Relaxed structures from a DFT study of an Al vacancy near the interface of SiO2 on the polar faces of Al0.25Ga0.75N

They can include metastable forms and reference structures, such as a clean host or a free molecule. Learned potentials proposed many of the starting structures, and made any amorphous part.

A periodic cell (Al19Ga59H6N75O73Si33, charge -1, net moment 2 μB), relaxed in HSE06:
265
Lattice="11.4786 0 0 -0.4415 11.4701 0 0.8757 -0.6175 24.9292" pbc="T T T"
N 8.523 7.164 0.503
N 2.341 8.826 0.458
N 4.661 11.058 0.593
N 9.444 4.147 0.685
N 6.274 4.883 0.746
N 3.332 5.705 0.724
N 0.199 6.434 0.713
N 5.451 7.929 0.699
N 10.793 9.554 0.848
N 1.925 0.413 0.875
N 10.414 1.124 0.929
N 7.266 1.899 0.87
N 4.173 2.682 0.945
N 1.073 3.385 0.85
N 7.823 10.324 0.868
Ga 10.334 7.703 1.242
Ga 4.13 9.297 1.23
Ga 3.787 0.84 1.325
Ga 11.195 4.689 1.347
Ga 8.066 5.392 1.258
Ga 1.96 7.023 1.276
Ga 7.255 8.508 1.317
Al 1.093 10.059 1.279
Ga 6.828 0.082 1.361
Ga 9.056 2.385 1.412
Ga 2.829 3.96 1.427
Al 5.057 6.165 1.38
Al 9.532 10.848 1.446
Al 0.633 1.648 1.462
Ga 5.946 3.162 1.5
N 8.087 5.441 3.237
N 10.328 7.715 3.212
N 4.158 9.225 3.22
N 1.154 9.978 3.193
N 6.823 0.085 3.304
N 3.778 0.851 3.288
N 0.676 1.641 3.319
N 9.028 2.401 3.349
N 11.221 4.685 3.285
N 5.056 6.213 3.275
N 2.023 7.009 3.251
N 7.211 8.477 3.258
N 9.503 10.79 3.312
N 5.958 3.2 3.405
N 2.857 3.992 3.355
Ga 1.999 0.321 3.876
Ga 10.38 1.119 3.936
Ga 4.171 2.653 3.949
Ga 9.447 4.206 3.931
Al 6.373 4.969 3.916
Al 3.31 5.744 3.907
Ga 0.219 6.476 3.883
Ga 8.57 7.213 3.892
Al 5.474 7.984 3.866
Al 2.435 8.756 3.883
Ga 10.841 9.495 3.87
Ga 7.717 10.272 3.909
Ga 4.624 11.016 3.926
Ga 7.262 1.872 3.965
Ga 1.081 3.431 3.951
N 1.995 0.334 5.809
N 6.392 4.964 5.802
N 3.288 5.752 5.798
N 0.256 6.446 5.845
N 8.597 7.237 5.835
N 5.478 8.022 5.77
N 2.469 8.738 5.795
N 10.847 9.506 5.811
N 10.384 1.11 5.865
N 7.254 1.84 5.891
N 4.17 2.651 5.88
N 1.053 3.439 5.875
N 9.508 4.214 5.87
N 7.695 10.309 5.854
N 4.658 11.006 5.882
Al 1.997 6.99 6.433
Al 6.836 0.084 6.464
Ga 3.748 0.841 6.473
Ga 0.687 1.616 6.48
Ga 9.045 2.397 6.453
Ga 5.956 3.182 6.484
Ga 2.835 3.961 6.462
Al 11.251 4.696 6.465
Ga 8.142 5.46 6.517
Ga 5.068 6.231 6.477
Ga 10.379 7.735 6.465
Ga 7.252 8.504 6.466
Al 4.199 9.246 6.453
Ga 1.134 10.026 6.474
Ga 9.504 10.774 6.451
N 6.85 0.106 8.347
N 11.257 4.668 8.345
N 2.015 6.976 8.316
N 3.726 0.886 8.411
N 0.727 1.572 8.417
N 9.044 2.389 8.364
N 5.93 3.216 8.431
N 2.867 3.922 8.389
N 5.125 6.219 8.444
N 10.372 7.757 8.401
N 7.238 8.478 8.41
N 4.26 9.223 8.361
N 1.161 10.098 8.415
N 9.522 10.761 8.383
N 8.101 5.439 8.465
Ga 10.385 1.111 8.948
Al 4.173 2.673 8.929
Ga 7.276 1.904 9.012
Ga 9.489 4.166 9.021
Ga 3.333 5.699 9.031
Ga 0.228 6.465 8.967
Ga 2.467 8.772 9.047
Ga 7.732 10.275 8.978
Ga 4.631 11.037 8.955
Al 2.027 0.356 9.092
Ga 1.095 3.381 9.057
Al 6.379 4.944 9.127
Ga 8.607 7.238 9.091
Al 5.525 7.977 9.05
Ga 10.891 9.523 9.078
N 10.361 1.137 10.846
N 4.136 2.751 10.756
N 5.154 -0.13 10.86
N 9.501 4.101 10.929
N 0.263 6.458 10.887
N 2.391 8.691 10.912
N 7.783 10.29 10.908
N 2.051 0.39 11.046
N 7.329 1.931 10.961
N 1.04 3.291 11.005
N 3.271 5.724 11.003
N 8.656 7.225 11.025
N 5.733 7.79 10.955
N 10.918 9.571 11.043
N 6.374 4.903 11.089
Al 1.979 7.002 11.253
Ga 9.557 10.823 11.388
Ga 6.937 0.128 11.541
Ga 11.263 4.675 11.535
Ga 3.811 1.052 11.552
Al 0.593 1.508 11.605
Al 9.087 2.371 11.556
Ga 5.868 3.063 11.553
Ga 2.798 3.909 11.631
Ga 8.219 5.402 11.632
Ga 10.458 7.745 11.722
Ga 7.385 8.536 11.7
Ga 1.31 10.003 11.731
Ga 5.014 6.173 11.812
O 5.007 1.982 13.019
O 11.617 0.865 13.174
O 9.282 2.07 13.245
H 2.851 3.813 13.156
H 10.565 7.835 13.249
O 6.939 -0.051 13.3
O 11.351 5.123 13.286
O 8.655 5.237 13.369
O 7.514 8.921 13.465
O 1.716 9.787 13.501
O 4.927 6.107 13.639
Si 10.231 1.018 14.013
O 8.983 11.028 14.042
Si 7.422 10.395 14.109
Si 10.036 5.241 14.187
Si 5.109 2.287 14.63
O 3.161 7.769 14.554
O 6.287 3.427 14.742
Si 2.668 9.314 14.686
O 4.018 10.226 14.738
Si 4.031 6.455 14.934
O 3.646 2.765 15.131
O 10.08 4.022 15.24
O 2.919 5.288 15.222
O 10.019 6.559 15.167
O 5.504 1.029 15.544
O 10.62 1.49 15.511
O 6.616 10.345 15.533
O 1.081 3.307 15.707
Si 5.093 10.892 15.745
Si 2.618 3.812 15.809
O 7.649 5.625 15.855
Si 11.002 2.983 16.022
Si 7.015 4.115 16.024
O 1.918 9.429 16.115
O 4.912 6.653 16.336
Si 8.86 6.675 16.264
O 8.561 8.268 16.515
O 8.028 3.057 16.703
O 10.863 9.625 16.674
O 5.812 4.323 17.092
Si 0.865 9.346 17.301
Si 9.399 9.398 17.329
O 4.602 10.542 17.25
O 2.901 3.838 17.38
O 10.512 3.071 17.584
Si 5.47 5.808 17.635
O 8.528 10.75 17.551
O 9.351 6.17 17.726
Si 8.945 2.978 18.041
O 0.919 7.886 18.038
O 1.254 10.503 18.389
O 6.809 6.297 18.471
O 4.299 5.643 18.733
O 8.701 1.586 18.804
Si 3.054 4.603 18.766
O 9.782 8.958 18.849
Si 4.764 10.978 18.791
Si 8.33 0.025 18.859
Si 8.31 5.776 18.901
O 6.756 -0.153 18.996
O 8.45 4.163 19.048
O 4.367 0.876 19.066
O 1.741 5.5 19.069
Si 1.287 7.023 19.363
O 4.302 9.735 19.748
O 3.315 3.394 19.796
Si 1.557 -0.397 19.899
O 2.036 1.138 20.092
Si 3.521 1.823 20.084
O 2.523 7.771 20.084
Si 9.809 9.866 20.196
O 8.511 10.811 20.195
O 8.799 6.475 20.27
O 11.479 6.875 20.347
O 11.058 10.878 20.342
Si 3.186 9.088 20.734
O 2.033 10.209 20.908
Si 10.059 7.123 21.054
O 9.849 8.711 21.309
O 4.365 1.869 21.461
O 5.834 -0.26 22.084
O 3.651 8.658 22.239
Si 5.27 1.152 22.567
O 10.037 6.455 22.555
O 5.387 4.209 23.223
O 6.155 8.633 23.175
O 6.451 1.945 23.349
O 11.491 4.305 23.28
O 1.593 7.304 23.269
O 10.262 1.916 23.379
O 8.806 4.08 23.394
O 2.79 4.69 23.355
O 7.401 6.243 23.422
O 1.585 0.854 23.51
Ga 6.052 10.375 23.529
O 8.239 -0.572 23.59
O 4.69 6.616 23.56
O 8.723 8.32 23.629
Si 2.743 8.364 23.569
O 10.365 10.329 23.637
O 4.16 0.644 23.714
Ga 7.043 3.711 23.724
Ga 1.231 5.564 23.69
Si 8.95 6.735 23.709
O 2.05 9.845 23.718
Si 10.244 3.458 23.799
Ga 11.318 0.574 23.881
Si 4.237 5.074 23.856
Si 6.164 7.237 23.857
Si 2.76 -0.067 24.047
Si 8.895 9.848 24.032
H 8.109 1.247 24.776
H 1.977 2.749 24.757
H 11.613 9.034 24.759
H 5.143 2.093 24.861

A periodic cell (Al19Ga59H6N75O73Si33, charge -2, net moment 1 μB), relaxed in HSE06:
265
Lattice="11.4786 0 0 -0.4415 11.4701 0 0.8757 -0.6175 24.9292" pbc="T T T"
N 2.332 8.821 0.446
N 8.514 7.159 0.497
N 4.651 11.051 0.582
N 9.433 4.141 0.673
N 6.266 4.876 0.735
N 3.324 5.698 0.712
N 0.19 6.428 0.7
N 5.444 7.921 0.687
N 1.063 3.377 0.84
N 10.782 9.547 0.838
N 1.914 0.406 0.862
N 10.403 1.119 0.919
N 7.256 1.892 0.86
N 4.163 2.674 0.934
N 7.812 10.317 0.857
Ga 10.325 7.696 1.24
Ga 4.121 9.289 1.226
Ga 3.775 0.832 1.321
Ga 11.185 4.682 1.342
Ga 8.057 5.385 1.257
Ga 1.951 7.016 1.271
Ga 7.245 8.502 1.315
Al 1.082 10.052 1.275
Ga 6.817 0.076 1.358
Ga 9.045 2.378 1.408
Ga 2.819 3.952 1.422
Al 5.048 6.157 1.375
Al 9.522 10.841 1.44
Al 0.623 1.641 1.458
Ga 5.935 3.154 1.495
N 8.074 5.429 3.229
N 2.011 6.997 3.239
N 10.315 7.703 3.203
N 7.198 8.467 3.25
N 4.145 9.213 3.207
N 1.142 9.966 3.182
N 6.81 0.075 3.293
N 3.765 0.839 3.275
N 0.664 1.63 3.31
N 9.014 2.391 3.339
N 2.845 3.981 3.344
N 11.208 4.675 3.275
N 5.045 6.201 3.265
N 9.49 10.78 3.3
N 5.945 3.19 3.395
Ga 1.987 0.309 3.876
Ga 10.365 1.108 3.934
Ga 4.159 2.64 3.95
Ga 1.069 3.421 3.949
Ga 9.433 4.194 3.931
Al 6.36 4.957 3.919
Al 3.298 5.731 3.905
Ga 0.206 6.464 3.883
Ga 8.557 7.202 3.893
Al 5.46 7.972 3.866
Al 2.423 8.743 3.88
Ga 10.826 9.484 3.867
Ga 7.703 10.262 3.909
Ga 4.61 11.005 3.925
Ga 7.248 1.861 3.965
N 1.98 0.318 5.8
N 6.377 4.948 5.799
N 3.274 5.735 5.79
N 0.24 6.43 5.837
N 8.58 7.221 5.829
N 5.462 8.007 5.761
N 2.454 8.72 5.782
N 10.828 9.49 5.8
N 7.678 10.294 5.844
N 10.365 1.095 5.854
N 7.237 1.825 5.882
N 4.156 2.634 5.871
N 1.039 3.425 5.866
N 9.491 4.199 5.863
N 4.642 10.989 5.866
Al 1.984 6.973 6.433
Al 6.815 0.068 6.47
Ga 3.736 0.821 6.486
Ga 0.669 1.6 6.476
Ga 9.026 2.38 6.459
Ga 5.939 3.164 6.494
Ga 2.823 3.943 6.466
Al 11.235 4.679 6.466
Ga 8.125 5.444 6.523
Ga 5.053 6.218 6.486
Ga 10.362 7.721 6.467
Ga 7.234 8.49 6.469
Al 4.183 9.234 6.462
Ga 1.118 10.007 6.469
Ga 9.486 10.759 6.454
N 6.836 0.088 8.331
N 11.237 4.645 8.339
N 1.996 6.949 8.308
N 4.24 9.202 8.349
N 3.702 0.868 8.405
N 0.701 1.556 8.401
N 9.025 2.373 8.362
N 5.91 3.198 8.431
N 2.852 3.902 8.385
N 5.109 6.201 8.445
N 10.351 7.737 8.396
N 7.219 8.46 8.405
N 1.139 10.07 8.396
N 9.505 10.743 8.378
N 8.084 5.421 8.465
Al 4.154 2.648 8.943
Ga 10.364 1.094 8.953
Ga 7.255 1.874 9.032
Ga 9.47 4.145 9.032
Ga 3.316 5.677 9.038
Ga 0.209 6.443 8.964
Ga 7.704 10.265 8.98
Al 2 0.329 9.067
Ga 1.08 3.36 9.056
Al 6.361 4.922 9.137
Ga 8.584 7.223 9.098
Al 5.5 7.971 9.056
Ga 2.458 8.752 9.05
Ga 10.876 9.505 9.081
Ga 4.627 11.021 9.05
N 4.108 2.721 10.77
N 10.347 1.117 10.851
N 9.483 4.084 10.939
N 0.226 6.418 10.878
N 2.319 8.636 10.898
N 7.751 10.283 10.899
N 4.671 11.171 10.903
N 2.011 0.354 10.994
N 7.332 1.922 10.959
N 1.024 3.268 10.998
N 3.25 5.693 11.008
N 8.632 7.212 11.028
N 5.717 7.77 10.955
N 10.888 9.554 11.041
N 6.359 4.888 11.092
Al 1.94 6.956 11.245
Ga 3.839 0.926 11.392
Ga 9.517 10.803 11.37
Ga 6.816 0.105 11.517
Ga 11.245 4.643 11.538
Al 0.591 1.481 11.588
Al 9.066 2.347 11.565
Ga 5.858 3.03 11.562
Ga 2.791 3.861 11.641
Ga 8.203 5.388 11.643
Ga 10.436 7.73 11.708
Ga 7.357 8.542 11.693
Ga 1.309 9.986 11.714
Ga 4.996 6.156 11.807
O 5.103 2.075 13.048
O 11.652 0.884 13.182
H 2.794 3.816 13.171
H 10.569 7.809 13.235
O 7.01 0.015 13.289
O 9.322 2.096 13.257
O 11.365 5.11 13.289
O 8.671 5.263 13.384
O 7.528 8.952 13.456
O 1.735 9.79 13.493
O 4.935 6.118 13.642
Si 10.266 1.033 14.012
Si 7.451 10.433 14.089
O 9.024 11.041 14.062
Si 10.056 5.255 14.192
Si 5.175 2.347 14.638
O 3.218 7.815 14.594
Si 2.698 9.354 14.68
O 4.03 10.29 14.748
O 6.343 3.49 14.796
Si 4.062 6.482 14.944
O 3.708 2.819 15.156
O 2.932 5.334 15.243
O 10.055 6.577 15.177
O 10.107 4.052 15.27
O 10.656 1.513 15.515
O 6.643 10.375 15.52
O 5.553 1.08 15.559
O 1.12 3.33 15.718
Si 5.13 10.943 15.734
Si 2.655 3.846 15.811
O 7.692 5.656 15.904
Si 11.039 3.003 16.026
Si 7.066 4.145 16.077
O 1.937 9.469 16.111
O 4.958 6.656 16.348
Si 8.907 6.705 16.281
O 8.597 8.297 16.527
O 8.078 3.078 16.743
O 10.885 9.671 16.688
O 5.874 4.342 17.163
Si 0.89 9.381 17.297
Si 9.422 9.435 17.34
O 4.654 10.582 17.25
O 2.933 3.879 17.388
O 10.565 3.085 17.599
O 8.544 10.781 17.573
Si 5.512 5.835 17.66
O 9.4 6.215 17.751
O 0.935 7.918 18.037
Si 9.004 3.003 18.069
O 1.283 10.529 18.395
O 6.848 6.335 18.501
Si 5.237 -0.454 18.789
O 8.755 1.616 18.844
Si 3.087 4.641 18.771
O 4.331 5.683 18.754
Si 8.358 0.06 18.884
Si 8.352 5.811 18.915
O 9.807 8.991 18.86
O 6.782 -0.1 19.026
O 4.385 0.908 19.062
O 8.513 4.199 19.07
O 1.773 5.538 19.077
Si 1.31 7.059 19.36
O 4.33 9.77 19.747
O 3.344 3.43 19.804
Si 1.582 -0.361 19.899
O 2.051 1.178 20.08
Si 3.54 1.855 20.077
O 2.54 7.82 20.076
Si 9.838 9.893 20.208
O 8.536 10.832 20.217
O 8.828 6.511 20.29
O 11.086 10.908 20.349
O 11.508 6.901 20.354
Si 3.211 9.129 20.734
O 2.069 10.261 20.913
Si 10.092 7.149 21.068
O 9.891 8.738 21.322
O 4.374 1.882 21.461
O 5.829 -0.262 22.081
O 3.659 8.677 22.239
Si 5.267 1.149 22.565
O 10.06 6.47 22.565
O 5.384 4.205 23.213
O 1.602 7.296 23.248
O 6.157 8.627 23.163
O 6.448 1.94 23.348
O 11.487 4.298 23.269
O 2.786 4.686 23.341
O 10.257 1.914 23.364
O 8.802 4.076 23.377
O 7.403 6.241 23.409
O 1.575 0.849 23.496
O 4.688 6.61 23.545
Ga 6.042 10.367 23.528
O 8.23 -0.577 23.577
O 8.718 8.318 23.616
Si 2.74 8.364 23.561
O 10.355 10.329 23.629
O 4.148 0.64 23.701
Ga 7.039 3.709 23.722
Ga 1.226 5.56 23.682
Si 8.951 6.735 23.705
O 2.034 9.84 23.705
Si 10.238 3.455 23.79
Si 4.232 5.069 23.847
Si 6.162 7.23 23.848
Ga 11.31 0.572 23.877
Si 2.748 -0.073 24.037
Si 8.886 9.846 24.024
H 1.967 2.741 24.746
H 11.604 9.026 24.749
H 8.097 1.239 24.767
H 5.133 2.086 24.852

A periodic cell (Al19Ga59H6N75O73Si33, charge -3), relaxed in HSE06:
265
Lattice="11.4786 0 0 -0.4415 11.4701 0 0.8757 -0.6175 24.9292" pbc="T T T"
N 2.329 8.825 0.439
N 8.513 7.162 0.491
N 4.649 11.053 0.579
N 9.431 4.143 0.666
N 6.265 4.877 0.728
N 3.322 5.699 0.705
N 0.188 6.43 0.694
N 5.442 7.922 0.681
N 1.061 3.378 0.834
N 10.782 9.551 0.832
N 7.811 10.32 0.849
N 1.912 0.408 0.855
N 10.402 1.121 0.913
N 7.255 1.893 0.854
N 4.162 2.676 0.929
Ga 10.324 7.699 1.242
Ga 4.12 9.29 1.228
Ga 3.773 0.835 1.326
Ga 11.183 4.684 1.343
Ga 8.056 5.387 1.258
Ga 1.949 7.017 1.272
Ga 7.244 8.504 1.317
Al 1.081 10.054 1.279
Ga 6.816 0.078 1.362
Ga 9.043 2.381 1.409
Ga 2.817 3.953 1.422
Al 5.046 6.157 1.374
Al 9.52 10.843 1.441
Al 0.621 1.643 1.459
Ga 5.934 3.155 1.494
N 8.071 5.431 3.224
N 2.009 6.998 3.233
N 10.313 7.705 3.199
N 7.196 8.468 3.244
N 4.143 9.213 3.2
N 1.14 9.967 3.179
N 6.807 0.077 3.29
N 3.763 0.84 3.273
N 0.661 1.631 3.307
N 9.012 2.393 3.335
N 2.842 3.982 3.339
N 11.205 4.676 3.271
N 5.043 6.201 3.258
N 9.487 10.781 3.296
N 5.943 3.192 3.39
Ga 1.985 0.311 3.883
Ga 10.362 1.109 3.941
Ga 9.43 4.196 3.939
Al 6.357 4.958 3.924
Al 3.296 5.733 3.909
Ga 0.203 6.466 3.889
Ga 8.555 7.203 3.899
Al 5.458 7.973 3.87
Al 2.422 8.745 3.884
Ga 10.823 9.485 3.874
Ga 7.701 10.263 3.916
Ga 4.607 11.005 3.932
Ga 7.245 1.864 3.972
Ga 4.158 2.642 3.956
Ga 1.067 3.422 3.954
N 1.977 0.32 5.8
N 6.376 4.95 5.796
N 3.27 5.736 5.783
N 0.237 6.431 5.834
N 8.579 7.221 5.825
N 5.46 8.007 5.753
N 2.452 8.72 5.778
N 10.825 9.491 5.799
N 7.676 10.295 5.841
N 10.362 1.096 5.854
N 7.234 1.827 5.881
N 4.154 2.635 5.869
N 1.036 3.426 5.864
N 9.488 4.2 5.864
N 4.638 10.989 5.864
Al 1.983 6.973 6.44
Al 6.812 0.068 6.477
Ga 3.735 0.822 6.496
Ga 0.665 1.601 6.486
Ga 9.022 2.381 6.471
Ga 5.937 3.17 6.509
Ga 2.822 3.947 6.475
Al 11.231 4.68 6.475
Ga 8.12 5.448 6.539
Ga 5.051 6.222 6.502
Ga 10.357 7.721 6.481
Ga 7.228 8.489 6.484
Al 4.186 9.229 6.476
Ga 1.117 10.006 6.476
Ga 9.481 10.759 6.466
N 6.83 0.087 8.33
N 11.233 4.645 8.34
N 1.995 6.948 8.304
N 4.244 9.195 8.348
N 3.696 0.871 8.406
N 0.694 1.558 8.404
N 9.021 2.372 8.368
N 5.909 3.199 8.437
N 2.848 3.9 8.386
N 5.102 6.193 8.436
N 10.351 7.737 8.4
N 7.223 8.461 8.398
N 1.136 10.073 8.394
N 9.503 10.744 8.381
N 8.082 5.423 8.47
Ga 10.358 1.093 8.967
Ga 7.248 1.868 9.046
Al 4.153 2.651 8.953
Ga 9.464 4.148 9.044
Ga 3.322 5.681 9.047
Ga 0.211 6.445 8.974
Ga 7.694 10.256 8.986
Al 1.995 0.33 9.071
Ga 1.079 3.363 9.065
Ga 8.574 7.229 9.13
Ga 2.469 8.753 9.057
Ga 10.877 9.502 9.091
Ga 4.621 11.004 9.06
Al 6.356 4.937 9.167
Al 5.514 7.957 9.152
N 4.103 2.73 10.778
N 10.343 1.11 10.864
N 9.485 4.076 10.946
N 0.239 6.404 10.881
N 5.712 7.781 10.94
N 2.266 8.641 10.889
N 7.735 10.27 10.896
N 4.655 11.199 10.9
N 1.999 0.359 10.994
N 7.333 1.901 10.966
N 1.027 3.267 11.001
N 3.259 5.697 11.007
N 8.681 7.207 11.048
N 10.878 9.561 11.046
N 6.37 4.849 11.105
Al 1.95 6.955 11.244
Ga 3.824 0.94 11.387
Ga 9.489 10.787 11.362
Ga 6.806 0.08 11.515
Ga 11.246 4.64 11.537
Al 0.587 1.486 11.592
Al 9.058 2.342 11.57
Ga 5.864 3.027 11.565
Ga 2.801 3.885 11.644
Ga 8.195 5.396 11.641
Ga 10.446 7.726 11.715
Ga 7.277 8.492 11.663
Ga 1.29 9.99 11.713
Ga 5.048 6.246 11.765
O 5.104 2.069 13.054
O 11.662 0.915 13.2
H 2.77 3.808 13.175
H 10.672 7.812 13.233
O 7.011 0.002 13.292
O 9.316 2.103 13.267
O 11.365 5.088 13.297
O 8.67 5.25 13.39
O 7.569 8.945 13.43
O 1.74 9.802 13.494
O 4.928 6.103 13.627
Si 10.265 1.04 14.013
Si 7.466 10.412 14.069
O 9.033 11.046 14.067
Si 10.055 5.249 14.189
Si 5.18 2.336 14.637
O 3.212 7.809 14.603
Si 2.704 9.351 14.67
O 6.346 3.481 14.806
O 4.039 10.279 14.752
Si 4.069 6.474 14.922
O 3.716 2.807 15.17
O 10.054 6.577 15.174
O 10.108 4.064 15.292
O 2.936 5.331 15.252
O 10.648 1.516 15.525
O 6.659 10.356 15.51
O 5.564 1.07 15.562
O 1.123 3.324 15.723
Si 5.151 10.931 15.72
Si 2.659 3.841 15.805
O 7.691 5.654 15.913
Si 11.041 3.004 16.028
Si 7.068 4.14 16.078
O 1.94 9.473 16.108
O 4.962 6.651 16.34
Si 8.908 6.704 16.276
O 8.596 8.295 16.531
O 10.883 9.675 16.687
O 8.081 3.077 16.751
O 5.88 4.338 17.171
O 4.681 10.572 17.245
Si 0.892 9.383 17.286
Si 9.419 9.436 17.335
O 2.93 3.871 17.388
O 10.573 3.083 17.608
Si 5.514 5.836 17.65
O 8.541 10.782 17.579
O 9.401 6.217 17.75
O 0.933 7.921 18.033
Si 9.011 3.005 18.072
O 1.284 10.53 18.39
O 6.846 6.335 18.503
O 4.332 5.684 18.748
Si 5.242 -0.455 18.778
Si 3.09 4.641 18.762
Si 8.36 0.064 18.888
O 8.76 1.619 18.854
Si 8.352 5.813 18.911
O 9.807 8.993 18.858
O 6.783 -0.09 19.041
O 4.382 0.905 19.044
O 8.519 4.202 19.075
O 1.776 5.538 19.074
Si 1.31 7.059 19.353
O 4.331 9.773 19.742
O 3.348 3.432 19.8
Si 1.585 -0.36 19.891
O 2.055 1.179 20.075
Si 3.545 1.855 20.063
O 2.54 7.822 20.069
Si 9.842 9.895 20.204
O 8.539 10.833 20.22
O 8.827 6.516 20.286
O 11.509 6.898 20.349
O 11.089 10.912 20.343
Si 3.213 9.129 20.727
O 2.071 10.261 20.906
Si 10.094 7.15 21.063
O 9.901 8.74 21.317
O 4.386 1.877 21.443
O 5.824 -0.269 22.084
O 3.658 8.674 22.232
Si 5.268 1.147 22.559
O 10.059 6.472 22.56
O 5.382 4.203 23.207
O 1.6 7.3 23.241
O 6.156 8.627 23.158
O 6.451 1.939 23.337
O 11.485 4.304 23.262
O 2.785 4.691 23.332
O 10.262 1.918 23.353
O 8.799 4.072 23.366
O 7.404 6.245 23.403
O 1.573 0.85 23.487
O 4.69 6.61 23.538
Ga 6.041 10.366 23.533
O 8.229 -0.576 23.567
O 8.72 8.323 23.605
Si 2.739 8.368 23.556
O 10.352 10.334 23.617
O 4.142 0.654 23.692
Ga 7.038 3.708 23.721
Ga 1.225 5.563 23.681
Si 8.951 6.741 23.702
O 2.038 9.847 23.69
Si 10.237 3.457 23.785
Si 4.232 5.07 23.843
Si 6.162 7.232 23.846
Ga 11.309 0.576 23.876
Si 2.747 -0.068 24.032
Si 8.885 9.85 24.019
H 1.963 2.742 24.742
H 11.604 9.029 24.743
H 8.097 1.239 24.762
H 5.128 2.085 24.846
